Simulation summary

1. hexagonal intermetallic Ti2In (P63/mmc, no. 194): HISS lowest optical phonon at the zone centre (negative if imaginary) 76.87 cm⁻¹